DFT results

GaBP2 in Cm by WC => hole conductivity effective mass (directional harmonic mean) 0.336 m_0
Mg2SeTe in P3m1, [0001]–[1-100] shear strain: +2.25% by r2SCAN => calculated E_g 2.4 eV
MgCd2S3 in I-4m2, uniaxial [001] strain of +1% by HSE06 => calculated E_g 2.8 eV
WMoAl2 in Pm by TM => DOS near E_F (about ±0.2 eV) 0.499 states/eV per atom